First-principles data

compound & space group & experimental value & functional & remark & bulk modulus B [GPa] \\
\hline
trigonal AsIn$_{3}$PSb & P3m1, No. 156 & - & PBEsol & - & 53 \\
RuNiGe2 & P21 & - & PET-OMat-S (machine-learned potential) & - & 154 \\
Co2NiSn2S2 & C2/m & - & SevenNet-l3i5 (machine-learned potential) & - & 80 \\
monoclinic Ga$_{2}$InN$_{6}$Sc$_{3}$ & C2, No. 5 & - & PET-OMat-S+D3(BJ) (machine-learned potential) & - & 204 \\
InGaPAs & Pm & - & PBEsol & - & 68 \\
BaCaAl4Ga4 & Cmmm & - & MACE-MPA-0 (machine-learned potential) & - & 49 \\
rhombohedral GaIn$_{4}$Sb$_{5}$ & R3m, No. 160 & - & PET-OMAD-S (machine-learned potential) & - & 42 \\
tetragonal GePb$_{2}$Se$_{4}$Sn & P4/mmm, No. 123 & - & PBEsol & - & 56 \\
SnSi5Ge2C4 & Pm & - & PET-MAD-S 1.6 (machine-learned potential) & - & 111 \\
zinc-blende aluminium arsenide & F$\bar{4}$3m, No. 216 & bulk modulus 74 GPa (zincblende) & PET-MAD-S 1.6 (machine-learned potential) & - & 68 \\
tetragonal Al$_{4}$GaP$_{5}$ & I$\bar{4}$m2, No. 119 & - & PBE & - & 82 \\
tetragonal Co$_{2}$FeNi$_{3}$ & P4mm, No. 99 & - & EAM (force field) & - & 167 \\
monoclinic AlO$_{8}$Sr$_{4}$Ta & C2/m, No. 12 & - & SevenNet-0 (machine-learned potential) & - & 120 \\
trigonal CGe$_{4}$Sn & P3m1, No. 156 & - & PET-MAD-S 1.6 (machine-learned potential) & - & 69 \\
AlGa3P2As2 & Pm & - & PET-OMAD-S (machine-learned potential) & - & 72 \\
Rb$_{5}$KF$_{6}$ & C2/m & - & PBEsol & - & 29 \\
trigonal SSe$_{7}$Sn$_{4}$ & P3m1, No. 156 & - & PET-OMAD-S+D3(BJ) (machine-learned potential) & doubtful: it relaxed to a cell whose proportions differ from the given one's by over 8% & 47 \\
tetragonal NbO$_{4}$Ti & P$\bar{4}$2$_{1}$m, No. 113 & - & PBE & - & 207 \\
cubic AlCoNiRu & F$\bar{4}$3m, No. 216 & - & PET-OMat-S (machine-learned potential) & - & 188 \\
monoclinic Nb$_{2}$O$_{15}$Ta$_{4}$ & Cm, No. 8 & - & MACE-MPA-0 (machine-learned potential) & - & 112 \\
monoclinic Cd$_{3}$Pb$_{3}$S$_{2}$SeTe$_{3}$ & Cm, No. 8 & - & SevenNet-0 (machine-learned potential) & - & 44 \\
cubic Cs$_{4}$F$_{12}$Pb$_{3}$Sn & Im$\bar{3}$m, No. 229 & - & SevenNet-0 (machine-learned potential) & - & 40 \\
monoclinic Cl$_{4}$MnZn & C2/m, No. 12 & - & rVV10 & - & 27 \\
Li4PH & I41/a & - & vdW-DF2 & - & 29 \\
tetragonal perovskite sodium metatantalate & - & - & MACE-MPA-0+D3(BJ) (machine-learned potential) & - & 145 \\
A15 AuTa$_{3}$ & - & - & r²SCAN & - & 216 \\
monoclinic AlAsGaSb & Pm, No. 6 & - & PBE+D3(BJ) & - & 60 \\
CuAu-ordered InGaP2 & P-4m2 & - & LDA & - & 79 \\
rhombohedral CdGeO$_{6}$SiZn & R3, No. 146 & - & MACE-MPA-0 (machine-learned potential) & - & 187 \\
trigonal Al$_{6}$As$_{2}$PSb$_{3}$ & P31m, No. 157 & - & MACE-MPA-0 (machine-learned potential) & - & 65 \\
monoclinic CdMgO$_{4}$Zn$_{2}$ & Pm, No. 6 & - & PBEsol & - & 126 \\
phenacite-type trigermanium tetranitride & - & bulk modulus 218 GPa (β) & PET-OMAD-S (machine-learned potential) & - & 184 \\